Computed values

- MeOH adsorbed on GaN(0001), with three Cl for every four top Ga atoms, 0.95 intact molecules per nm²: r²SCAN+rVV10 (remark: the slab has an unscreened polarization field; at best metastable, as a reacted form is lower in r2SCAN+rVV10) shortest bond from adsorbate O to surface Ga 1.96 Å, shortest hydrogen bond (O-H···Cl, from the adsorbate's H to the acceptor) 1.85 Å, largest change in C-O bond length on adsorption 0.041 Å, largest change in O-H bond length on adsorption 0.040 Å, largest change in C-H bond length on adsorption -0.008 Å
- hydroxyl-terminated α-Al$_2$O$_3$(0001), 15.3 bridging OH per nm², reaction OH* + aniline → NHPh* + H2O (surface group's replacement), in-plane supercell area 1.37 nm²: ωB97M-V//r²SCAN+rVV10 (remark: not checked against measurements; a higher saddle may lie on the way; a lower path may exist; the path ends above the lowest product, and the step's own rise may be far lower; the product isn't quite the equation's) overall barrier (largest rise from any state to a later one, desorption included) 3.40 eV
- AlN(10-10), with one F on each top Al and one H on each top N, intact adsorbed MoO2Cl2, coverage 1.08 per nm²: r²SCAN on r²SCAN+rVV10 geometries shift of the vacuum level by the adsorbate (relative to the adsorbate-free surface) 0.74 eV
- α-quartz silicon dioxide (#154), $\mathrm{Al_{Si}}$–$\mathrm{S_{O}}$ complex, lowest-energy structure taken separately for each charge: r2SCAN (remark: not checked against measurements) transition level above valence band (+1/0) 0.81 eV, pressure coefficient of the transition level's height above the valence band (+1/0) 119 meV/GPa, pressure coefficient of the transition level's depth below the conduction band (+1/0) -26 meV/GPa
- bond cleavage in SiH$_2$Cl$_2$* yielding SiHCl$_2$* and H* on the Co/Si-terminated (100) facet of CoSi decorated with Si adatoms at 13.7 nm⁻², slab cell with a surface area of 1.17 nm²: r²SCAN+rVV10//rev-vdW-DF2 (remark: not checked against measurements; the slab's lower magnetic state isn't used) reaction energy (each species adsorbed separately) -1.03 eV
- amorphous In-Zn-O with In:Zn = 1:5, Zn atom (with a share of the trapped electrons; neighbours O at 1.94, 1.98 and 1.99 Å; nearest metal In at 2.72 Å; 2.77 Å from the defect) at interstitial H (charge -1; as a hydroxyl; nearest metals Zn at 2.4 Å, Zn at 2.4 Å, Zn at 2.6 Å, Zn at 2.8 Å and In at 2.9 Å): r²SCAN ΔSCF (remark: not checked against measurements; a learned potential made the glass; it may ionize in a larger cell; metals trap two of the electrons, and in HSE06 such forms are almost never as stable as charge +1; without the cell's charged background, about 0.2 eV higher per unit of positive charge) core-level Zn 2p binding-energy shift (relative to its element's mean in the defect-free film) -0.28 eV
- formation of V(SiH$_2$ClO)Cl$_4$ from VOCl$_3$ and SiH$_2$Cl$_2$ via gas-phase addition: ωB97X-D3(BJ) reaction entropy at 298 K and 1 bar -159.9 J/(mol K), zero-point contribution to the reaction enthalpy 3.0 kJ/mol
- Al7BN8 (Cm), interstitial Ar, an ordered alloy: HSE06 (remark: the carriers may be the host's own; a lower state may be missing; a charge may not be stable; this method missed its lab check on levels) zero phonon line (hole capture at charge -1) 3.83 eV, relaxation energy (hole capture at charge -1) 1.96 eV, mean phonon energy (hole capture at charge -1) 71 meV, classical barrier to nonradiative capture (hole capture at charge -1) 0.44 eV, emission peak if radiative (hole capture at charge -1) 1.86 eV, emission width at 300 K (hole capture at charge -1) 0.94 eV